Simulation summary

hexagonal Sb₂Te (P3̄m1)
functional: r²SCAN+rVV10
magnetic moment: 0.0 μ_B/atom

La₃Cu₃Bi₄ (I4̄3d), interstitial H (Hᵢ)
functional: r²SCAN+rVV10, against HSE06's band edges
min(ET − EV, EC − ET) for the deepest defect level: 0.11 eV
donor transition level below the conduction band minimum: 0.11 eV
E_f(H_i⁺, EF = E_VBM): 1.09 eV